Computed values

Q: What does r2SCAN+rVV10 give for one Ta atom on free-standing monolayer h-BN with a 21.8° tilt boundary of pentagons and heptagons, with N-N bonds (where it lands from above, in a periodic sheet of 96 atoms) (remark: the cell has a second, opposite boundary)?
A: The highest filled level relative to the vacuum (on the atom's side) is -3.88 eV and the lowest empty level relative to the vacuum (on the atom's side) is -2.47 eV.

Q: What does transition-state theory on HSE06-D3(BJ)//r2SCAN+rVV10 with a ωB97M-V cluster correction give for the etch step (*CH2)(*O)2SiF + HF(g) → (*CH2)(*O)SiF2 + *OH (HF breaking the Si-O back bond; CH2 in place of one of the site's O neighbours) on α-cristobalite SiO<sub>2</sub>(101) slab terminated by 4.9 single Si–OH groups per nm² of surface (A<sub>cell</sub> = 1.63 nm²) (remark: r2SCAN+rVV10 missed its lab check on barriers)?
A: The log10 of the rate of crossing the barrier in s⁻¹ (from the gas at 1 Torr, per free site, 250 °C) is -7.5, the log10 of the rate of crossing the barrier in s⁻¹ (from the gas at 1 Torr, per free site, 600 °C) is -3.5, the log10 of the rate constant of crossing the barrier in s⁻¹ (from the adsorbed state, 25 °C) is -15.7, the log10 of the rate constant of crossing the barrier in s⁻¹ (from the adsorbed state, 250 °C) is -3.6 and the log10 of the rate constant of crossing the barrier in s⁻¹ (from the adsorbed state, 600 °C) is 2.9.

Q: What does PBE0-D3(BJ) give for gaseous Ir(MeCp)(C2H4)2?
A: The dipole moment is 1.94 D, the HOMO energy is -5.83 eV, the theoretical HOMO-LUMO gap is 5.65 eV, the zero-point energy is 582.2 kJ/mol, the standard entropy at 298 K is 451 J/(mol K) and the harmonic wavenumber of the strongest infrared band is 3112 cm-1.

Task: estimate the HSE06+rVV10 on r2SCAN+rVV10 geometries result for single V atom on freestanding 1H-phase MoSe<sub>2</sub> monolayer with two Se vacancies on opposite faces at nearest sites (remark: not checked against measurements; leaving the opening costs more).
Answer: barrier to pass through the sheet from where it lands 1.84 eV